First-principles data

At the r2SCAN with the RPA's correction level, B2 ScCu (Pm-3m) shows a mean energy of a set of vacancies with the RPA's correction of 1.60 eV.
At the r2SCAN with the RPA's correction level, TmPt (P6₃/mmc) shows a mean energy of a set of vacancies with the RPA's correction of 2.12 eV.
According to r2SCAN with the RPA's correction, L12 ScAl₃ has a mean energy of a set of vacancies with the RPA's correction of 1.17 eV.
At the r2SCAN with the RPA's correction level, TiPt₅Ga (P4/mmm) shows a mean energy of a set of vacancies with the RPA's correction of 1.84 eV.
According to r2SCAN with the RPA's correction, CsCl-type NiBe has a mean energy of a set of vacancies with the RPA's correction of 1.06 eV.